## (100)-oriented As1 S1 Zr1 surface (Immm, orthorhombic), 8.9 Å film
r²SCAN results
electron work function: 4.20 eV

## Mg2Sc2Zr, (001) film, about 11 Å thick (on the ordered crystal's own axes), with Li for the outermost Mg
vdW-DF-cx results
electron work function: 2.35 eV

## Cr1 O5 P1, point defect $\mathrm{Si_{P}}$ in a sheet, 1 in 4
mBEEF results
electron work function: 7.88 eV

## (100)-oriented P1 Te1 U1 surface (I4/mmm, tetragonal), 8.0 Å film
rVV10 results
electron work function: 5.03 eV

## Zr2Ti3Ge4 (P21/c), (010) surface, 3.4 Å film
HSEsol results
electron work function: 3.45 eV

## (100)-oriented Mg1 Pt2 Sr1 Ti1 surface (I$\bar{4}$m2, tetragonal), 8.5 Å film
r2SCAN+SOC results
electron work function: 3.32 eV

## (10$\bar{1}$0)-oriented Al2 Y3 Zn1 surface (P$\bar{3}$m1, trigonal), 4.4 Å film
rSCAN results
electron work function: 3.33 eV

## (001)-oriented Mn2 S4 V1 surface (C2/m, monoclinic), 5.2 Å film
r²SCAN results
remark: doubtful
electron work function: 5.59 eV

## Ge1 Nb4 Se8 (C2/m, monoclinic), nanosheet, 1 layer
GAM results
electron work function: 5.29 eV

## (11$\bar{2}$0)-oriented Ba2 Cu1 P1 Pd6 surface (R$\bar{3}$m, rhombohedral), 6.8 Å film
HSE06 results
electron work function: 3.18 eV

## FeAs4 (C2/m), (001) surface, 9.3 Å film
rev-vdW-DF2 results
electron work function: 4.98 eV

## (001)-oriented silver nickel oxide surface (C2/c, monoclinic), 7.4 Å film
PBEsol results
electron work function: 4.99 eV

## (110)-oriented full-Heusler TiFe$_2$Si surface, 8.0 Å film
BEEF-vdW results
electron work function: 4.56 eV

## (100)-oriented Al1 Hf4 P1 surface (I422, tetragonal), 6.5 Å film
HISS results
electron work function: 3.04 eV

## (110)-oriented Au5 La1 Y4 surface (P4/mmm, tetragonal), 10.0 Å film
r2SCAN+SOC results
electron work function: 3.22 eV

## (110)-oriented yttrium hexaboride surface (Pm$\bar{3}$m, cubic), 11.5 Å film
r2SCAN+SOC results
electron work function: 5.18 eV
expt.: YB6 (Pm-3m): work function 2.2 eV

## Ca3Cu4Si2 (C2/m), (010) surface, 4.0 Å film
AM05 results
electron work function: 2.44 eV

## (110)-oriented Co3 Mo1 W2 surface (Pmm2, orthorhombic), 6.4 Å film
r²SCAN results
electron work function: 4.90 eV

## TiNbGe (I4/mmm), (001) surface, 14.2 Å film
vdW-DF2 results
electron work function: 3.91 eV

## YNiZn3 (P21/m), (100) surface, 12.1 Å film
r²SCAN results
electron work function: 3.44 eV

## (110)-oriented Al2 Ni1 Ti1 surface (P4/mmm, tetragonal), 6.0 Å film
HSE06 results
electron work function: 4.36 eV

## (110)-oriented Cr1 Mo1 V2 surface (Fm$\bar{3}$m, cubic), 12.6 Å film
PBEsol results
electron work function: 4.77 eV

## (100)-oriented Pd3 Sn1 surface (I4/mmm, tetragonal), 4.1 Å film
r²SCAN results
electron work function: 4.72 eV

## (100)-oriented Cr1 Mo4 W4 surface (Fmmm, orthorhombic), 8.8 Å film
PBEsol results
electron work function: 4.83 eV

## CoNiCu4 (Cm), (010) surface, 4.9 Å film
HSE06 results
remark: doubtful
electron work function: 4.27 eV

## (001)-oriented Co4 Mg1 Sn6 surface (I$\bar{4}$2m, tetragonal), 14.0 Å film
r²SCAN results
electron work function: 4.71 eV

## NiBi4 (P4/nbm), (100) surface, 9.7 Å film
SG4 results
electron work function: 3.56 eV

## (100)-oriented Mn1 Rb1 Se2 surface (I$\bar{4}$m2, tetragonal), 3.9 Å film
PBEsol results
electron work function: 4.43 eV

## CuO2 (R-3m), sheet, 4 layers
LDA+U results
electron work function: 7.97 eV

## (11$\bar{2}$0)-oriented Cr1 Ir2 Pd1 surface (R$\bar{3}$m, rhombohedral), 6.7 Å film
PBEsol results
electron work function: 4.66 eV

## (100)-oriented Cr1 Nb1 Te5 surface (P2$_1$/m, monoclinic), 8.8 Å film
HSE06 results
electron work function: 4.98 eV

## (100)-oriented Np1 Os2 Si2 surface (I4/mmm, tetragonal), 6.2 Å film
PBEsol+SOC results
electron work function: 4.44 eV